DFT results

According to Boltzmann equation in r²SCAN+rVV10, with S's mass set to 79, TaNbW2S8 in Pmm2, orthorhombic (temperature: 300, mass of: S, mass: 79.0) (remark: relaxed again to a b axis 9% shorter than its try's) has an average phonon linewidth-to-frequency ratio at 300 K from the r2SCAN Boltzmann transport equation with the mass of one element modified of 0.38 %, a relative coherence contribution to the lattice thermal conductivity at 300 K (BTE, r2SCAN, one element's mass changed) of 0.23 %, a four-phonon contribution to the total scattering rate of heat-carrying phonons at 300 K with one element's mass modified (BTE, r2SCAN) of 2.7 % and a Λ_50 at 300 K (phonon BTE, r2SCAN, mass of one element changed) of 137.9 nm.
According to Boltzmann equation in r²SCAN+rVV10, with Cu's mass set to 197, Y2CuSe in R-3m (temperature: 300, mass of: Cu, mass: 197.0) has an average phonon linewidth-to-frequency ratio at 300 K from the r2SCAN Boltzmann transport equation with the mass of one element modified of 1.96 %, a relative coherence contribution to the lattice thermal conductivity at 300 K (BTE, r2SCAN, one element's mass changed) of 2.51 %, a four-phonon contribution to the total scattering rate of heat-carrying phonons at 300 K with one element's mass modified (BTE, r2SCAN) of 8.2 % and a Λ_50 at 300 K (phonon BTE, r2SCAN, mass of one element changed) of 33.1 nm.
At the Boltzmann equation in r²SCAN, with Cs's mass set to 300 level, Cs2GeF6 in Fm-3m, cubic (temperature: 300, mass of: Cs, mass: 300.0) shows an average phonon linewidth-to-frequency ratio at 300 K from the r2SCAN Boltzmann transport equation with the mass of one element modified of 18.7 %.
According to Boltzmann equation in r²SCAN, with Ca's mass set to 114.3, Ca4Al6O13 in I-43m (temperature: 300, mass of: Ca, mass: 114.3) has an average phonon linewidth-to-frequency ratio at 300 K from the r2SCAN Boltzmann transport equation with the mass of one element modified of 1.46 % and a four-phonon contribution to the total scattering rate of heat-carrying phonons at 300 K with one element's mass modified (BTE, r2SCAN) of 7.7 %.